Within rev-vdW-DF2//r2SCAN+rVV10, the reaction H2O(g) → O(surface) + H2(g) on Ge(111) surface with each top-layer Ge bonded to one Cl, after 14.4 O/nm² are adsorbed (periodic surface cell, 1.25 nm² in area) (remark: r2SCAN+rVV10 missed its lab check on metals; a rebuilt layer, which a real surface needn't reach) is found to have a cumulative average reaction energy up to this coverage, starting from zero of 0.14 eV.

Within HSE, the Ca–vacancy complex (Ca(Al)–V(Al)) in AlN (spin magnetic moments of 2 and 1 μB in charge states -2 and -3, respectively, metastable in charge state -2) (remark: the pair isn't bound at some charges; such energies were too low in their lab check) is found to have an Eem for electron capture at q = -2 (vertical, if radiative) of 2.19 eV, a vertical defect-to-conduction-band transition energy, initial charge -3 of 3.61 eV, a vertical emission energy for radiative capture of a hole by the defect in charge state -3 of 1.98 eV and an optical ionization energy (vertical) for hole detrapping from charge -2 of 3.40 eV.

An H atom (of a hydroxyl; nearest O at 0.971 and 2.38 Å; its O has Ga at 1.87 Å (which has 4 O), Ga at 2.03 Å (5 O)) at interstitial H (charge -1; as a hydroxyl; nearest metals Ga at 2.4 Å, Ga at 2.6 Å, Ga at 2.8 Å, Ga at 2.9 Å and Ga at 3.1 Å) in amorphous Ga-Zn oxide (Ga:Zn = 2:1) was studied in r²SCAN (remark: such values missed their lab check, which had only other elements; a learned potential made the glass; metals trap two of the electrons), where its ²H quadrupole coupling constant C_Q equals 0.280 MHz and its electric field gradient asymmetry parameter equals 0.06.

Within GGA-PBEsol, the band of the bend of CH bonded to two C and Hf (mixed with the C-C stretch of CH bonded to two C and Hf; the 3rd highest in wavenumber of 6 such; 2 modes per cell) at the reacting site before the step O-H* + (O)2Hf(C5H5)(NMe2)* → (O)3Hf(C5H5)* + HNMe2 (earlier: HfCp(NMe2)3 binds at O-H and loses NMe2 as HNMe2, then the grafted group loses NMe2 as HNMe2 to another O-H) on amorphous SiO2 surface model (OH coverage = 4.1 nm⁻²) (computational cell 1.5 nm² in area) (remark: not checked against measurements; one small patch, and a learned potential made the glass; rough, from few k-points) is found to have an in-plane infrared intensity Ix + Iy per cell of 0.8 km/mol.

Within r2SCAN+rVV10, the band of the antisymmetric Ru-O stretch of O bonded to Hf and three Ru (2 modes per cell) at the reacting site after the step Hf(NMe2)4 → Hf(NMe2)3* + NMe2* on Ru(0001) with 0.25 ML of O in hcp hollows, (2×2) (computational cell 1.0 nm² in area) (remark: such values missed their lab check in r2SCAN+rVV10; the product may have lower forms) is found to have a harmonic vibrational frequency (intensity-weighted average) of 362 cm-1 and a harmonic wavenumber after deuteration (H → D) of 348 cm-1.

An F atom (bonded to Mo; one of 3 alike) of intact adsorbed MoF6 on bare hexagonal La2O3(0001) surface (θ = 0.83 nm⁻²) was studied in HSE06 ΔSCF on r2SCAN+rVV10 geometries (remark: its lab check passed, but had no case like this; partly dissociated, with a bond stretched by over 18%; at best metastable, as a reacted form is lower; a bond of the surface opens; a little less sure, as it converged slowly), where its BE(F 1s) relative to E_vac of the surface prior to adsorption (single-line experimental calibration) equals 689.54 eV.

An O atom (bonded to 1 In, 2 Ga and 1 Zn; 2.69 Å from the defect) at an O vacancy (charge +2; the missing O was bonded to 1 In, 1 Ga and 2 Zn; nearest metals Ga at 2.0 Å, Zn at 2.1 Å, Zn at 2.5 Å, In at 2.7 Å and Ga at 3.5 Å) in amorphous oxide with a metal composition of In:Ga:Zn = 1:3:2 was studied in LAK on r2SCAN geometries (remark: such values missed their lab check; a learned potential made the glass; includes a lasting rearrangement of the glass), where its nuclear quadrupole coupling constant C_Q of ¹⁷O equals 2.33 MHz.

Within DLPNO-CCSD(T)/CBS//B3LYP-D4 plus ωB97M-V/SMD solvation, the cleavage of the Si-N bond in Si(NH2)3-NH2 (a Si3N4 model cluster) by aqueous F⁻ (plus 2 explicit H2O, etchant conc. 1 M, proceeding associatively) (remark: this method missed its lab check) is found to have a ΔGRC relative to isolated reactants (T = 25 °C) of 31.4 kJ/mol, a ΔG‡(TS1) vs. separated reactants (Si–F formation, 25 °C) of 68.8 kJ/mol, a Gibbs free energy at 25 °C of adduct intermediate Int1 referenced to the infinitely separated reactants of 43.8 kJ/mol, a ΔG of TS2 vs. separated reactants (H transfer, 25 °C) of 46.8 kJ/mol, a G(INT2, adduct) − G(separated reactants) at 25 °C of 36.8 kJ/mol and a Gibbs free energy of TS3 (Si-N bond cleavage) relative to the separated reactants at 25 °C of 61.7 kJ/mol.